{"compound": "Mg-doped antipolar orthorhombic Pbca Hf0.5Zr0.5O2 with 6.25% Mg on the cation sites and 3.12% charge-compensating O vacancies on the O sites", "system": "film constrained in plane to the (111) net of the polar phase, biaxially strained by 0%, own lowest-energy orientation, alloy modeled by one Hf15Zr15Mg2O62 SQS", "method": "HSE06 on r2SCAN+rVV10 geometries", "remark": "not checked against measurements", "calculated E_g (counting any defect levels) [eV]": 5.37}
{"compound": "rock-salt-structured CaO with Ca-site Mg substitution (1 in 16 f.u.)", "system": "stress-free, space group Im-3m", "method": "r2SCAN+rVV10", "remark": "not checked against measurements", "calculated E_g [eV]": 4.25}
{"compound": "AlN (wurtzite), Ga content 4.17% and Gd content 4.17% of cation sites", "system": "no applied stress, one quasirandom Al44Ga2Gd2N48 supercell, single-domain homogeneous reversal by way of the h-BN-type structure", "method": "HSE06 on r2SCAN+rVV10 geometries", "remark": "4f levels left out", "calculated E_g (at the transition state) [eV]": 4.17}
{"compound": "tetragonal P42/nmc ZrO2 with Sr and W substituting 6.25% and 6.25% of the cations, respectively", "system": "zero stress, one Zr28Sr2W2O64 special quasirandom structure (SQS)", "method": "LDA", "remark": "not checked against measurements", "calculated E_g (counting any defect levels) [eV]": 2.74}
{"compound": "monolayer ZrS2 on a polar monolayer of CuGaP2Se6", "system": "√3×√3 on 1×1 cells, rotated by 30°, the polar layer strained to fit, the polar layer's dipole towards ZrS2, which lies on its side with the Cu", "method": "HSE06 on r2SCAN+rVV10 geometries", "remark": "not checked against measurements", "calculated E_g [eV]": 1.06}
{"compound": "zirconium-doped, cation-deficient AlN, hexagonal BN-like polymorph with planarity enforced, 6.25% dopant and 2.08% compensating vacancies on cation sites", "system": "epitaxially strained to the (0001) plane of the wurtzite phase at -1% biaxial strain, single Al44Zr3N48 SQS", "method": "LDA", "remark": "the same calculation in HSE06 missed its lab check", "calculated E_g (counting any defect levels) [eV]": 2.32}
{"compound": "AlN with dual cation substitution by Zn (16.7%) and Si (16.7%) in the layered-hexagonal (h-BN-type) phase, layers held planar", "system": "epitaxially strained to the (0001) plane of the wurtzite phase at -2% biaxial strain, single Al32Zn8Si8N48 SQS", "method": "r2SCAN", "remark": "the same calculation in HSE06 missed its lab check", "calculated E_g (counting any defect levels) [eV]": 2.72}
{"compound": "8-formula-unit perovskite SrHfO3 cell containing 1 Zn and 2 Ta in place of Hf atoms", "system": "lowest-energy config. found, stress = 0, SG P-1", "method": "HSE06 on r2SCAN+rVV10 geometries", "remark": "not checked against measurements", "calculated E_g [eV]": 4.40}
{"compound": "1L AlInSe3 (α-In2Se3 prototype, bottom→top Se-Al-Se-In-Se)", "system": "top-tetrahedral reversed form strained to the lattice of the bottom-tetrahedral polar form", "method": "r2SCAN+rVV10", "remark": "not checked against measurements", "calculated E_g [eV]": 1.79}
{"compound": "GaN:Gd (33.3 cat%), layered hexagonal structure with the layers fixed flat", "system": "epitaxially strained to the (0001) plane of the wurtzite phase at +3% biaxial strain, single Ga32Gd16N48 SQS", "method": "PBEsol", "remark": "the same calculation in HSE06 missed its lab check; 4f levels left out", "calculated E_g (counting any defect levels) [eV]": 1.09}
{"compound": "monoclinic (P21/c) Hf0.5Zr0.5O2 with Sc on 3.12% of cation sites and F on 1.56% of anion sites", "system": "zero stress, one Zr16Hf15ScO63F special quasirandom structure (SQS)", "method": "HSE06", "remark": "not checked against measurements", "calculated E_g (counting any defect levels) [eV]": 5.46}
{"compound": "PtSe2-supported SnSSe layer (Se-Sn-S bottom to top) in AbC BcA registry", "system": "stacking sequence read from the bottom up, capital letters denote anions, lattice-matched by strain", "method": "rev-vdW-DF2", "remark": "not checked against measurements", "calculated E_g [eV]": 0.42}
{"compound": "tetragonal P42/nmc ZrO2 with Sr and Ta substituting 3.12% and 6.25% of the cations, respectively", "system": "zero stress, one Zr29Ta2SrO64 special quasirandom structure (SQS)", "method": "HSE06 on r2SCAN+rVV10 geometries", "remark": "not checked against measurements", "calculated E_g (counting any defect levels) [eV]": 5.49}
{"compound": "tetragonal P42/nmc Hf0.5Zr0.5O2 with Al and W substituting 12.5% and 6.25% of the cations, respectively", "system": "zero stress, one Hf13Zr13Al4W2O64 special quasirandom structure (SQS)", "method": "HSE06 on r2SCAN+rVV10 geometries", "remark": "not checked against measurements; the tetragonal cell is distorted, and is tetragonal only on average", "calculated E_g (counting any defect levels) [eV]": 4.32}
{"compound": "single quintuple layer of Al2S2Se in the α-In2Se3 type with S-Al-S-Al-Se atomic sheets from the bottom", "system": "top-tetrahedral reversed form strained to the lattice of the bottom-tetrahedral polar form", "method": "HSE06 on r2SCAN+rVV10 geometries", "remark": "not checked against measurements", "calculated E_g [eV]": 3.28}
{"compound": "ZrO2 in the antipolar Pbca structure, dual-substituted on the cation sublattice with 6.25% Ca and 12.5% Nb", "system": "zero stress, one Zr26Nb4Ca2O64 special quasirandom structure (SQS)", "method": "PBEsol", "remark": "not checked against measurements", "calculated E_g (counting any defect levels) [eV]": 2.77}
{"compound": "polar orthorhombic (Pca21) Hf0.5Zr0.5O2 with Er on 6.25% of the cation sites and compensating vacancies on 1.56% of the O sites", "system": "(001) film at -2% biaxial strain, one quasi-random Hf15Zr15Er2O63 cell, uniform polarization reversal through the tetragonal structure", "method": "HSE06 on r2SCAN+rVV10 geometries", "remark": "4f levels left out", "calculated E_g (at the transition state) [eV]": 5.30}
{"compound": "AlN (wurtzite), Zn content 16.7% and Hf content 16.7% of cation sites", "system": "(0001) film, -2% biaxial strain, one Al32Zn8Hf8N48 SQS, lowest-barrier unconstrained switching path found, 48 f.u.", "method": "HSE06 on r2SCAN+rVV10 geometries", "calculated E_g (at the transition state) [eV]": 2.87}
{"compound": "thulium-doped HfO2 in the polar Pca2_1 phase, Tm on 6.25% of cation sites with compensating V_O on 1.56% of O sites", "system": "zero stress, one Hf30Tm2O63 special quasirandom structure (SQS)", "method": "HSE06", "remark": "not checked against measurements; 4f levels left out", "calculated E_g (counting any defect levels) [eV]": 5.02}
{"compound": "polar orthorhombic (Pca21) ZrO2", "system": "(101) film at +3% biaxial strain, uniform polarization reversal with the polar and spacer layers swapping roles", "method": "HSE06 on r2SCAN+rVV10 geometries", "calculated E_g (at the transition state) [eV]": 5.62}
{"compound": "Li/Y co-doped rocksalt ZnO with 25% Li and 25% Y on the cation sites", "system": "zero stress, one Zn24Li12Y12O48 special quasirandom structure (SQS)", "method": "PBEsol", "remark": "the same calculation in HSE06 missed its lab check", "calculated E_g (counting any defect levels) [eV]": 2.20}
{"compound": "ZnS in the NaCl (B1) structure containing 41.7% calcium on the metal sites", "system": "zero stress, one Zn28Ca20S48 special quasirandom structure (SQS)", "method": "r2SCAN+rVV10", "remark": "the same calculation in HSE06 missed its lab check", "calculated E_g (counting any defect levels) [eV]": 2.54}
{"compound": "m-phase HfO2 (P21/c) containing yttrium at 6.25% and phosphorus at 6.25% of all cations", "system": "zero stress, one Hf28Y2P2O64 special quasirandom structure (SQS)", "method": "HSE06 on r2SCAN+rVV10 geometries", "remark": "not checked against measurements", "calculated E_g (counting any defect levels) [eV]": 5.51}
{"compound": "a bilayer of ZrSSe (Se-Zr-S from the bottom) on PtSe2 in AbC BcA stacking", "system": "sites lettered from the bottom, anions in capitals, strained to a common lattice", "method": "LDA", "remark": "not checked against measurements", "calculated E_g [eV]": 0.32}
{"compound": "bilayer of BiTeI (Te-Bi-I from the bottom) in AbC AbC stacking", "system": "site order: bottom to top, uppercase = anion", "method": "HSE06 on r2SCAN+rVV10 geometries", "remark": "not checked against measurements", "calculated E_g [eV]": 1.65}
{"compound": "wurtzite Al0.67Sc0.33N with Ca on 8.33% of the cation sites and Ti on 8.33% of the cation sites", "system": "stress-free, one quasi-random Al24Sc16Ti4Ca4N48 cell, uniform polarization reversal through the layered hexagonal structure", "method": "HSE06 on r2SCAN+rVV10 geometries", "calculated E_g (at the transition state) [eV]": 2.02}
{"compound": "antipolar orthorhombic (Pbca) ZrO2 with Sc on 12.5% of the cation sites and compensating vacancies on 3.12% of the O sites", "system": "clamped to the polar phase's (111) plane at 0% biaxial strain, in its own lowest orientation, one quasi-random Zr28Sc4O62 cell", "method": "r2SCAN", "remark": "not checked against measurements", "calculated E_g (counting any defect levels) [eV]": 4.16}
{"compound": "6-layer stack of BN in Ab Ca Ab Bc Ab Bc stacking", "system": "site order: bottom to top, uppercase = anion", "method": "HSE06 on r2SCAN+rVV10 geometries", "remark": "not checked against measurements", "calculated E_g [eV]": 5.54}
{"compound": "8-formula-unit SrTiO3 perovskite supercell with 4 Ca substituted for Sr", "system": "single SQS, (111) film coherently strained to SrRuO3, space group P1", "method": "r2SCAN+rVV10", "remark": "not checked against measurements", "calculated E_g [eV]": 2.44}
{"compound": "monoclinic (P21/c) HfO2 with Y on 3.12% of the cation sites and P on 3.12% of the cation sites", "system": "stress-free, one quasi-random Hf30YPO64 cell", "method": "LDA", "remark": "not checked against measurements", "calculated E_g (counting any defect levels) [eV]": 3.98}
{"compound": "a bilayer of SnSSe (S-Sn-Se from the bottom) on ZrS2 in AbC BaC stacking", "system": "sites lettered from the bottom, anions in capitals, strained to a common lattice", "method": "r2SCAN+rVV10", "remark": "not checked against measurements", "calculated E_g [eV]": 1.17}
{"compound": "bilayer of GaSe-type GaInS2 (S-Ga-In-S from the bottom) in AbbA BccB stacking", "system": "site order: bottom to top, uppercase = anion", "method": "HSE06 on r2SCAN+rVV10 geometries", "remark": "not checked against measurements", "calculated E_g [eV]": 2.33}